1. BeCd4MgSe5Te [Cm]: AM05 calculated smallest direct gap 0.823 eV
2. GaAlPAs [R3m], -2% uniaxial strain along [0001]: HSE06 calculated smallest direct gap 1.951 eV, energy relative to the unstrained cell 4.326 meV/atom, uniaxial stress, positive in tension -2.986 GPa